DFT results

When a Ni atom occupying a Hf lattice site (NiHf) in zircon-type HfO$_4$Si is calculated with HSE (remark: this method missed its lab check), the lowest stable defect charge state is -3 e.
We ran r2SCAN with HSE06 band edges on Pt on Zr's site in HfZrO4 [P-1] (an ordered alloy) and found that its lowest stable defect charge state is -4 e.
We ran HSE on Ag in an interstitial position (Ag$_{i}$) in c-BN (remark: a lower state may be missing; a charge may not be stable; the guest may have taken a host atom's site; this method missed its lab check) and found that its lowest stable defect charge state is -3 e.
When a Zr atom occupying a Si lattice site (ZrSi) in CN$_4$Si$_2$ [Aea2] is calculated with r2SCAN with HSE06 band edges (remark: a charge may not be stable; a further charge may be stable; the carriers may be the host's own), the lowest stable defect charge state is -3 e.
When an Au atom occupying an Al lattice site (AuAl) in Al$_7$BN$_8$ [Cm] (ordered alloy, Wyckoff position 4b, coordinated by 4 N at an average distance of 1.90 Å) is calculated with HSE, the lowest stable defect charge state is -2 e.
When Rh on Cd's site in zinc-blende CdTe [F-43m] is calculated with r2SCAN+rVV10 with HSE06 band edges, the lowest stable defect charge state is -1 e.
We ran HSE on a Ce atom occupying a Si lattice site (CeSi) in α-N$_4$Si$_3$ [P31c] (at the 6c position, 4 × N at ⟨d⟩ = 1.74 Å) (remark: a further charge may be stable; not checked against measurements) and found that its lowest stable defect charge state is -2 e.
When an Ir atom occupying an Al lattice site (IrAl) in gallium aluminum phosphide (GaAl$_3$P$_4$) [P$\bar{4}$3m] (ordered alloy) is calculated with HSE (remark: a charge may not be stable), the lowest stable defect charge state is -2 e.
We ran r2SCAN with HSE06 band edges on an Ir atom occupying a Mg lattice site (IrMg) in magnesium zinc selenide (MgZn$_3$Se$_4$) [P$\bar{4}$3m] (ordered alloy) and found that its lowest stable defect charge state is -1 e.
We ran DD-RSH-CAM on a Ca atom occupying an Y lattice site (CaY) in rhombohedral FOY [R$\bar{3}$m] (remark: a further charge may be stable; this method missed its lab check) and found that its lowest stable defect charge state is -1 e.
When a Rh atom occupying a La lattice site (RhLa) in rhombohedral AlLaO$_3$ is calculated with DD-RSH-CAM (remark: a charge may not be stable), the lowest stable defect charge state is -3 e.
We ran DD-RSH-CAM on substitutional Li (LiGe) in diamond-cubic Ge (remark: a further charge may be stable; a charge may not be stable; this method missed its lab check) and found that its lowest stable defect charge state is -3 e.